We ran r2SCANh on LiAlH4 [Cmmm] and found that its theoretical band gap is 3.72 eV. When Ag2CdGeO4 [Pbcn] is calculated with r2SCAN meta-GGA, the magnetic moment is 0.00 μB/atom. We ran PBEsol+DMFT at 600 K with a fixed double counting on FePdGa3 [P3m1] (double counting: fixed, bands: pbesol, kelvin: 600) and found that its magnetic ions' share of the states at the poorer edge of the gap by DMFT, taken as 0 if there is no gap or a wide band sets it is 0.00 %. When cubic RaBaCaIrO6 [F-43m, No. 216] is calculated with r2SCAN meta-GGA, the density is 7.70 g/cm³ and the cohesive energy is 5.32 eV/atom. We ran r2SCAN+rVV10 on monoclinic V3Se5 [C2/m, No. 12] and found that its density is 5.63 g/cm³, its energy above competing phases is 34 meV/atom, its cohesive energy is 4.47 eV/atom and its states at Fermi level is 0.34 per eV per atom. We ran r2SCAN meta-GGA on Cr2GeC MAX phase and found that its volume is 11.7 Å³/atom. When orthorhombic GeTaO4 [Cmcm, No. 63] is calculated with r2SCAN meta-GGA, the density is 6.10 g/cm³, the energy above competing phases is 49 meV/atom and the cohesive energy is 6.30 eV/atom. We ran HSE06 hybrid DFT on Ca3CrO4 [Pmmm] and found that its formation energy is -2.71 eV/atom.